Calculations on Mo_Zn in ZnGa2O4 in I41/amd, no. 141 (1 in 4) with BLYP (remark: doubtful: the moment doesn't fit the electron count, so bands are partly filled on this k-mesh) yield a total magnetic moment per cell of 3.708 μB and a maximum atom-resolved spin moment of 2.844 μB. Calculations on Se_Cl (site 1 of 2) in CuGaCl2I2 in P1, no. 1 (1 in 12) with r2SCAN+D4 yield a total magnetic moment per cell of 1 μB and a maximum atom-resolved spin moment of 0.321 μB. Calculations on P_Se in MgAl2Se4 in P-42m, no. 111 (1 in 16) with v2-sregTM yield a total magnetic moment per cell of 0.995 μB and a maximum atom-resolved spin moment of 0.339 μB. With WC, we obtain for V_Ti^0 in AgCrTiS4 in P2/m, no. 10 (28-atom cell) a total magnetic moment per cell of 10 μB and a maximum atom-resolved spin moment of 2.888 μB. With LDA, we obtain for Mo substituting for Si in SiN2 in Pa-3 (1 in 16) a total magnetic moment per cell of 2 μB and a maximum atom-resolved spin moment of 1.583 μB. Calculations on Sb_Mg in cubic perovskite RbMgCl3 (1 in 7) with r2SCAN+rVV10 yield a total magnetic moment per cell of 1 μB and a maximum atom-resolved spin moment of 0.447 μB. Calculations on Ti_Ir in NaBaIrH6 in F-43m, no. 216 (1 in 4) with BLYP yield a total magnetic moment per cell of 1 μB and a maximum atom-resolved spin moment of 0.730 μB. With mBEEF, we obtain for Bi_As in LiFeAs2O7 in C2, no. 5 (1 in 6) a total magnetic moment per cell of 13 μB and a maximum atom-resolved spin moment of 4.124 μB. Calculations on Co substituting for Li (site 1 of 3) in Li7TaO6 in R3 (1 in 14) with MS-PBEl yield a total magnetic moment per cell of 2 μB and a maximum atom-resolved spin moment of 1.939 μB. Calculations on Fe_Si in high-pressure clinoenstatite (MgSiO3) in C2/c, no. 15 (8.33% Fe) with GGA-PBEsol (remark: doubtful: the cell isn't fully relaxed) yield a total magnetic moment per cell of 4 μB and a maximum atom-resolved spin moment of 2.803 μB. With r2SCAN+D3(BJ)-ATM, we obtain for Sn substituting for V (site 2 of 2) in YInV2O8 in I-4m2 (1 in 6) a total magnetic moment per cell of 1 μB and a maximum atom-resolved spin moment of 0.150 μB. With GGA-PBEsol, we obtain for a neutral Zn-on-Te antisite (site 2 of 3) in HgZn5S3Te3 in P3m1 (36-atom cell) (remark: doubtful: the moment doesn't fit the electron count, so bands are partly filled on this k-mesh) a total magnetic moment per cell of 1.129 μB and a maximum atom-resolved spin moment of 0.121 μB. Calculations on O_i^0 in Zn2CrAl3O8 in R-3m, no. 166 (28-atom cell) with GGA-PBEsol yield a total magnetic moment per cell of 6 μB and a maximum atom-resolved spin moment of 2.452 μB. With HSE, we obtain for a neutral V vacancy in NiV2F12 in P-1 (45-atom cell) (remark: doubtful: the run may have ended in a false, metastable or unconverged electronic or spin state) a total magnetic moment per cell of 9 μB. Calculations on v_F^0 (site 1 of 5) in NaHf2VF11 in C2/m, no. 12 (30-atom cell) with r2SCAN+D3(BJ) yield a total magnetic moment per cell of 7 μB and a maximum atom-resolved spin moment of 2.414 μB. Calculations on Zr_Cu in chalcopyrite CuGaS2 (1 in 8) with DD-RSH-CAM (remark: doubtful) yield a total magnetic moment per cell of 1 μB. Calculations on Ti_V in CoVO4 in C2/m, no. 12 (1 in 6) with r²SCAN yield a total magnetic moment per cell of 1 μB and a maximum atom-resolved spin moment of 0.706 μB. With WC, we obtain for Cu_i^0 in NaSnGaF6 in P312, no. 149 (27-atom cell) a total magnetic moment per cell of 1 μB and a maximum atom-resolved spin moment of 0.402 μB. Calculations on N_O (site 2 of 6) in LaTiNbO6 in C2, no. 5 (1 in 24) with SOGGA yield a total magnetic moment per cell of 1 μB and a maximum atom-resolved spin moment of 0.459 μB. Calculations on Bi_Si in alpha-quartz SiO2 (1 in 9) with r²SCAN yield a total magnetic moment per cell of 1 μB and a maximum atom-resolved spin moment of 0.305 μB. Calculations on Cd_Ag in KAgF4 in I4/mcm, no. 140 (1 in 4) with r²SCAN yield a total magnetic moment per cell of 1 μB and a maximum atom-resolved spin moment of 0.233 μB. Calculations on As_Cu in CuMoO4-III in P-1, no. 2 (1 in 4) with r²SCAN (remark: not the ground state) yield a total magnetic moment per cell of 2 μB and a maximum atom-resolved spin moment of 0.595 μB. With r2SCAN+D3(BJ), we obtain for V_La^0 in a sheet of LaH2Cl (72-atom cell) a total magnetic moment per cell of 1 μB and a maximum atom-resolved spin moment of 0.052 μB. Calculations on Sn_Sb in Cs2PbSbH in P21/m, no. 11 (1 in 8) with mTASK yield a total magnetic moment per cell of 1 μB and a maximum atom-resolved spin moment of 0.397 μB. With GGA-PBEsol, we obtain for Mn_Zn (6-fold site) in Zn2Mo3O8 in P63mc, no. 186 (1 in 4) a total magnetic moment per cell of 4.994 μB and a maximum atom-resolved spin moment of 4.040 μB. With TASK, we obtain for Bi_Mo (site 2 of 3) in Mo3S5Se in P3m1, no. 156 (1 in 12) (remark: doubtful) a total magnetic moment per cell of 0.134 μB and a maximum atom-resolved spin moment of 0.040 μB. Calculations on Cr_Ru in L12 NbRu3 (1 in 24) with HSE (remark: doubtful) yield a total magnetic moment per cell of 0.518 μB. Calculations on Se_As in Sr3As2 in C2/m, no. 12 (1 in 14) with LDA (remark: doubtful) yield a total magnetic moment per cell of 0.007 μB and a maximum atom-resolved spin moment of 0.001 μB. With r2SCAN+rVV10, we obtain for Ru_Y in fergusonite YNbO4 in C2/c, no. 15 (1 in 4) a total magnetic moment per cell of 5 μB and a maximum atom-resolved spin moment of 3.608 μB. With TASK, we obtain for Mo_Ge in Zr3GeO8 in I-42m, no. 121 (1 in 4) a total magnetic moment per cell of 2.005 μB and a maximum atom-resolved spin moment of 1.735 μB. Calculations on La_Pr in rock-salt PrO (1 in 16) with HSE yield a total magnetic moment per cell of 32.47 μB and a maximum atom-resolved spin moment of 2.124 μB. With r2SCAN+rVV10, we obtain for N substituting for O (site 3 of 3) in La2CrO6 in C2/c (1 in 24) a total magnetic moment per cell of 1 μB and a maximum atom-resolved spin moment of 0.788 μB.